First-principles data

DFT (PBE) predicts that příbramite (CuSbSe2) [Pnma] (+1.5% biaxial strain in the (001) plane) has an electron effective mass of 0.34 electron masses.
DFT (PBEsol) predicts that ordered SnS1.5Se0.5 [Imm2, no. 44] (+1.2% [100] uniaxial strain) has an electron effective mass of 0.37 electron masses.
DFT (PBE) predicts that cubic CaZrO3 [Pm-3m] has an electron effective mass of 0.53 electron masses.
r2SCAN+rVV10 gives Y4PO4I [C2/m] an electron effective mass of 1.69 electron masses.
r2SCAN meta-GGA gives InAl7P5As3 [Cm, no. 8] an electron effective mass of 0.35 electron masses.
DFT (PBEsol) predicts that a 2D sheet of VReS4 has an electron effective mass of 0.53 electron masses.
DFT (PBEsol) gives defect chalcopyrite HgGa2Se4 [I-4] (-1.5% uniaxial strain along [001]) an electron effective mass of 0.10 electron masses.
GFN1-xTB (tight binding) gives Ag5Cl3I2 [Immm] (+3% biaxial strain in the (001) plane) an electron effective mass of 0.57 electron masses.